Calculated properties

At the r²SCAN level, ordered Hf$_{0.5}$Zr$_{0.5}$Se$_{0.5}$S$_{2.5}$ (No. 6) shows a formation energy per atom of -1.36 eV/atom. According to r²SCAN, Rb3MoO3F3 (R3) has a formation energy per atom of -2.66 eV/atom. At the r²SCAN level, SrMg$_5$ (No. 191) shows a formation energy per atom of -0.05 eV/atom. At the r2SCAN+rVV10 level, lead chlorofluoride (No. 157) shows a formation energy per atom of -2.02 eV/atom. When PbClF (P4/nmm) is measured, the formation enthalpy is -534.7 kJ/mol (298 K). At the r2SCAN+D4 level, BiTa$_2$Se$_4$ (No. 166) shows a formation energy per atom of -0.79 eV/atom. At the r2SCAN+rVV10 level, hydrogen iodide (No. 81) shows a formation energy per atom of 0.03 eV/atom. At the r2SCAN+rVV10 level, beryllium arsenide (No. 122) shows a formation energy per atom of -0.17 eV/atom. According to GGA-PBEsol, Nb$_2$SiB$_2$ (No. 127) has a formation energy per atom of -0.51 eV/atom. According to r2SCAN+rVV10, Ba3Sc2H2O5 (I4/mmm) has a formation energy per atom of -2.85 eV/atom. At the r²SCAN level, cesium hexafluorogermanate (No. 164) shows a formation energy per atom of -3.01 eV/atom. According to r²SCAN, Pt$_5$P$_2$ (No. 15) has a formation energy per atom of -0.45 eV/atom. At the HSE level, LiMgGaTeO6 (R3) shows a formation energy per atom of -1.79 eV/atom. According to r2SCAN+rVV10, Zr$_2$Ir (No. 140) has a formation energy per atom of -0.71 eV/atom. At the r²SCAN level, ThSn (No. 225) shows a formation energy per atom of -0.63 eV/atom. According to r2SCAN+D4, CuC4N3 (P-1) has a formation energy per atom of 0.46 eV/atom. At the r2SCAN+rVV10 level, Zr$_5$OsSn$_2$ (No. 140) shows a formation energy per atom of -0.56 eV/atom. At the r²SCAN level, CaMg2NiIn2 (Cmcm) shows a formation energy per atom of -0.28 eV/atom. According to r²SCAN, RbIrPbH6 (R3m) has a formation energy per atom of -0.21 eV/atom. At the r²SCAN level, La$_5$Sc$_3$O$_{12}$ (No. 2) shows a formation energy per atom of -3.73 eV/atom. According to r2SCAN+rVV10, Tl$_2$LaI$_5$ (No. 11) has a formation energy per atom of -1.22 eV/atom. According to r2SCAN+rVV10, Cs3LiAg2Te3 (P3m1) has a formation energy per atom of -0.92 eV/atom. At the r2SCAN+rVV10 level, Ge(NH$_3$)Br$_2$ (No. 8) shows a formation energy per atom of -0.53 eV/atom. At the r2SCAN+D4 level, CdI2-type iridium ditelluride shows a formation energy per atom of -0.31 eV/atom. According to r2SCAN+rVV10, K$_3$SbSe$_3$S (No. 9) has a formation energy per atom of -1.04 eV/atom.